Calculated properties

Calculations on [Mn(C$_{2}$H$_{4}$NO$_{2}$)$_{2}$(H$_{2}$O)$_{2}$](aq) (distorted octahedral, sextet, ligand bound by 2 amine N and 2 carboxyl O; ligand, in any protonation state: glycinate) with ωB97M-V/SMD//B3LYP-D4 with no outer waters yield an intrinsic atomic orbital charge on Mn of 1.42 e, a mean intrinsic atomic orbital charge per glycinate ligand of -0.78 e, a mean intrinsic atomic orbital charge per water ligand of 0.07 e, an intrinsic atomic orbital charge on the most positive H of 0.430 e and a spin population on Mn of 4.79.
Calculations on the aqueous species Mn(HSO$_{4}$)(H$_{2}$O)$_{5}$⁺ (octahedral, sextet, ligand bound by 1 sulfuryl O, protonated at sulfuryl O; ligand, in any protonation state: sulfate) with ωB97M-V/SMD//B3LYP-D4 with no outer waters yield an intrinsic atomic orbital charge on Mn of 1.47 e, an intrinsic atomic orbital charge on the hydrogen sulfate ligand of -0.92 e, a mean intrinsic atomic orbital charge per water ligand of 0.09 e, an intrinsic atomic orbital charge on the most positive H of 0.441 e and a spin population on Mn of 4.81.